Simulation summary

| Compound | Symmetry | Case | Functional | Remark | Result |
|---|---|---|---|---|---|
| Q³ α-cristobalite SiO2(101) surface (4.9 SiOH nm⁻²) | - | band of the Si-O stretch of OH bonded to Al and Si (one mode per cell) at the reacting site before the step Al-O-H* + Hf(NMe2)4 → Al-O-Hf(NMe2)3* + HNMe2 (earlier: AlMe3 monomer binds at O-H and loses Me as CH4, then H2O replaces the grafted group's Me with OH, releasing CH4 (twice)), cell covering 1.6 square nanometres | DFT-PBEsol | not checked against measurements; less sure, as it couples to atoms that were held | infrared intensity (per cell, field normal to the surface) 17 km/mol |
| C | Fd-3m | Ag on C's site, net spin 2 μB at charge -1 and 1 μB at charge -2 | DFT-HSE06 | the spin is unsure | mass-weighted displacement ΔQ between the charge states (-1/-2) 0.84 amu^½ Å; largest displacement of an atom between the charge states (-1/-2) 0.06 Å |
| O vacancy in the vicinity of the a-SiO2/a-La2O3 interface | - | 6.1 Å into the amorphous La2O3 from interface 1, total charge +2, reaction: H in the O vacancy + H on a nearby anion → the vacancy + H2 | r2SCAN + transition-state theory with a kT/h prefactor | one path at one site in one model; not checked against measurements | log10 of the zero-point-corrected forward rate per second (at 125 °C) -0.5; log10 of the zero-point-corrected forward rate per second (at 400 °C) 5.2 |
| bare monoclinic WO3(001) | - | ligand transfer O* + SO2Cl2 → O-SO2Cl* + Cl*, which hands Cl to a top W atom (originally bonded to 5 O), 1.08 nm² cell | r2SCAN+rVV10 | - | Cl-W distance at the transition state (a bond that the reaction forms) 2.61 Å; S-O distance at the transition state (a bond that the reaction forms) 1.93 Å; S-Cl distance at the transition state (a bond that the reaction breaks) 2.78 Å; lower bound on the transition state's imaginary frequency 184 cm-1 |
| uncovered TiN(100) | - | band of the symmetric Si-C stretch of CH3 bonded to Si (one mode per cell) at the reacting site after the step SiMe3Cl → SiMe3* + Cl*, cell covering 1.2 square nanometres | r2SCAN+rVV10 | not checked against measurements; the product may have lower forms | infrared intensity (per cell, field normal to the surface) 0.0 km/mol |
| Al | Fm-3m | interstitial I, most stable site, I takes a site of Al and pushes that atom out, I next to 13 Al, host Al displaced off the lattice sites, I taken from I2 gas | PBEsol on rescaled r2SCAN geometries | not checked against measurements; the small cell strains the interstitial, raising its energy | solution energy (without zero-point energy) 5.21 eV; solution energy (with zero-point energy from r2SCAN) 5.23 eV |
| In-Ga-Zn oxide (amorphous, 2:3:1 metal atomic ratio) | - | Ga atom (bonded to 5 O; 3.98 Å from the defect) at an O vacancy (charge +2; the missing O was bonded to 1 In and 2 Ga; nearest metals Ga at 1.9 Å, Ga at 2.3 Å, In at 2.5 Å, In at 3.0 Å and Ga at 3.2 Å) | DFT-r2SCAN | not checked against measurements; a learned potential made the glass; without the cell's charged background, about 0.2 eV higher per unit of positive charge; with the core hole its sign may differ | initial-state Ga 1s binding-energy shift (relative to its element's mean in the defect-free film) 0.47 eV; initial-state Ga 1s binding-energy shift (relative to the same atom without the defect) 0.19 eV |
| amorphous ternary oxide containing indium and zinc in a mole ratio of 5 to 1 | - | O atom (bonded to 4 In at 2.10 to 2.43 Å), quenched, defect-free, sample ID 3 | HSE06 on r2SCAN geometries | such values missed their lab check; a learned potential made the glass | quadrupole coupling C_Q of ¹⁷O 5.05 MHz |
| rutile-phase TiO2 doped substitutionally with 2 In in place of Ti and interstitially with 2 H per 8 formula units | - | zero-stress geometry in Pm, lowest-energy atomic arrangement found, directions of the perfect rutile cell, taking a ≤ b | DFT-PBEsol | not checked against measurements | lattice constant a 4.564 Å; lattice constant b 4.835 Å; lattice constant c 3.047 Å; volume per formula unit 33.57 Å³; largest deviation of a cell angle from 90° 2.9 degrees |
| AlN(10-10), with one NH2 on each top Al and one H on each top N | - | band of the antisymmetric Si-C stretch of CH3 bonded to Si (mixed with the rock of CH3 bonded to Si; 2 modes per cell) at the reacting site after the step N-H* + SiMe3(NMe2) → N-SiMe3* + HNMe2, 0.9 nm² cell | DFT-PBEsol | not checked against measurements; the product may have lower forms | infrared intensity (per cell, field normal to the surface) 0.7 km/mol |
| zinc-blende SiGe | - | B–vacancy defect pair (B_{Si}–V_{Si}), ordered alloy, total magnetic moment 2 μB for q = -1 and 1 μB for q = -2 | DD-r2SCAN | the spin is unsure; the pair isn't bound at some charges; other motions may carry the capture; such barriers missed their lab check, and real ones can be far lower | Marcus capture barrier (hole capture at charge -2) 0.72 eV |
| hydroxylated monoclinic HfO2(001) slab carrying 7.6 bridging OH groups per square nanometer | - | band of the bend of OH bonded to two Hf (the 3rd highest in wavenumber of 4 such; 4 modes per cell) at the reacting site after the step O-H* + HfCl4 → O-HfCl3* + HCl, cell covering 1.1 square nanometres | DFT-PBEsol | not checked against measurements; the product may have lower forms | infrared intensity (per cell, field normal to the surface) 20 km/mol |
| Ge4SeS3 | P-1 | interstitial B, an ordered alloy | r2SCAN+rVV10 with HSE06 band edges | a lower state may be missing | transition level above valence band (-2/-3) 1.12 eV; transition level below conduction band (-2/-3) 0.49 eV |
| clean Ni(111) | - | Zn atom (in C2H5Zn; bonded to C, and to 3 Ni of the surface) of the adsorbed product of the step ZnEt2 → ZnEt* + Et*, coverage 1.20 × 10¹⁴ cm⁻² | PBEsol ΔSCF on r2SCAN+rVV10 geometries | not checked against measurements; the product may have lower forms | core-level Zn 2p3/2 binding-energy shift (relative to Zn bonded to 2 C in gaseous ZnEt2, after adding the adsorbate-free surface's work function) -2.10 eV |
| an N dangling bond (backed by three Ga) with added F near the interface of SiO2 on the polar faces of GaN | - | 1.1 Å into the GaN from interface 2, the N face, (000-1), of GaN against SiO2 | DFT-HSE06 | one site in one model; a lower structure may be missing; the passivant doesn't stay bonded at the defect; the defect moves or rebonds away from this site; a nearby site is lower; a lower state of another sort isn't counted; this method missed its lab check | transition level above valence band of GaN (0/-1) 1.29 eV |
| amorphous In-Zn oxide (In:Zn = 1:1) | - | Zn atom (bonded to 4 O; 3.49 Å from the defect) at interstitial H (charge -1; as H on metal; nearest metals In at 1.8 Å, In at 2.7 Å, Zn at 2.9 Å, In at 2.9 Å and Zn at 3.5 Å) | DFT-r2SCAN | such values missed their lab check; a learned potential made the glass; the structure isn't a minimum in HSE06; usually not the lowest form at this charge | quadrupole coupling C_Q of ⁶⁷Zn 25.2 MHz; field-gradient asymmetry η 0.72 |
| amorphous ternary oxide containing indium and gallium in a mole ratio of 1 to 2 | - | In atom (bonded to 5 O; 3.45 Å from the defect) at interstitial H (charge -1; as H on metal; nearest metals In at 1.8 Å, Ga at 2.3 Å, Ga at 2.5 Å, In at 3.0 Å and In at 3.1 Å) | DFT-r2SCAN | not checked against measurements; a learned potential made the glass; usually not the lowest form at this charge; without the cell's charged background, about 0.2 eV higher per unit of positive charge; with the core hole its sign may differ | initial-state In 1s binding-energy shift (relative to its element's mean in the defect-free film) 0.26 eV; initial-state In 1s binding-energy shift (relative to the same atom without the defect) -0.15 eV |
| cubic Y2O3 | - | Zr–vacancy defect pair (Zr_{Y}–V_{Y}), in the energetically most favorable arrangement on its migration route | DFT-PBEsol | a rival form or path lies close; not checked against measurements | lowest principal value of the elastic dipole (positive if it expands the crystal) (charge -2, Fermi level at the valence band top) -2.0 eV; middle principal value of the elastic dipole (positive if it expands the crystal) (charge -2, Fermi level at the valence band top) 1.2 eV; highest principal value of the elastic dipole (positive if it expands the crystal) (charge -2, Fermi level at the valence band top) 9.4 eV |
| amorphous In-Ga-Zn oxide (In:Ga:Zn = 1:2:1) | - | O atom (bonded to 3 In and 1 Ga at 1.88 to 2.39 Å), defect-free, quenched sample 8 | HSE06 on r2SCAN geometries | such values missed their lab check; a learned potential made the glass | quadrupole coupling C_Q of ¹⁷O -2.32 MHz |
| alpha-Al2O3 | R-3c | Zn–Cu defect pair (Zn_{Al}–Cu_{i}), charge +1, spin 1/2, about C1 symmetry, nucleus: Cu with 6 O at 1.95 to 2.09 Å, 1 Zn at 2.18 Å and 1 Al at 2.28 Å, part of the defect and with the most spin | PBEsol on HSE06 geometries | transition-metal guests' couplings missed their lab check; much of the isotropic part may be the PAW potential's error; the orbital term is left out, and may be large | isotropic ⁶³Cu hyperfine coupling a -191 MHz |
| hydrolytic cleavage in water of the silicon–chlorine bond on a halogen-etched silicon surface modeled as a Si(SiH3)3–Cl cluster | - | 1 additional explicit water molecule(s), neat water, direct mechanism without adduct | LC-ωPBE-D3(BJ)/SMD//B3LYP-D4 | this method missed its lab check; no saddle was found, so a constrained structure stands in for it | Gibbs energy of the transition state relative to the separated reactants (Si-O forms, Si-Cl breaks and H transfer, 25 °C) 89.8 kJ/mol |
| amorphous Ta3N5 | - | one N2 molecule, at one cell's lowest site, centred 2.24 Å from the nearest atom of the undisturbed glass, closest contact N to Ta 2.20 Å | r2SCAN on r2SCAN+rVV10 geometries | not checked against measurements; a learned potential made the glass; bonds of the glass change; for the intact gas, which may also react with the glass | solution energy (from the free gas, negative if bound) 1.80 eV |
| ligand redistribution Co(CH2CHCH2)(CO)3(g) + Al(CH3)3(g) → Co(CH3)(CO)3(g) + Al(CH2CHCH2)(CH3)2(g) | - | - | ωB97X-D3(BJ) | - | reaction entropy at 298 K and 1 bar 25.7 J/(mol K); zero-point contribution to the reaction enthalpy -0.9 kJ/mol |
| rutile SnO2 | - | Zn–H defect pair (Zn_{Sn}–H_{i}), charge 0, spin 1/2, about C1 symmetry, nucleus: Sn with 6 O at 2.05 to 2.08 Å, 4.8 Å from the atom with the most spin | r2SCAN on HSE06 geometries | the isotropic part lacks core polarization | isotropic ¹¹⁹Sn hyperfine coupling a 22.9 MHz; axial ¹¹⁹Sn hyperfine coupling b (A∥ = a + 2b) -0.74 MHz |